Calculated properties

Within r²SCAN, the B_{Si}–Na_{i} complex in silicon-I (charge 0, C3v symmetry, atom: the defect's Na, with 1 B and 9 Si as neighbours) is found to have a largest principal self-force constant with all other atoms frozen of 9.87 eV/Å², an on-site IFC (intermediate axis, other atoms fixed) of 9.82 eV/Å² and an on-site force constant along the softest direction (all other atoms fixed) of 9.16 eV/Å². The F_{C}–O_{i} complex in 4H-silicon carbide (4H polytype, charge +1, Cs symmetry, atom: the defect's O, with 2 Si as neighbours) was studied in r²SCAN, where its largest principal self-force constant with all other atoms frozen equals 50.0 eV/Å², its on-site IFC (intermediate axis, other atoms fixed) equals 19.1 eV/Å² and its on-site force constant along the softest direction (all other atoms fixed) equals 6.04 eV/Å².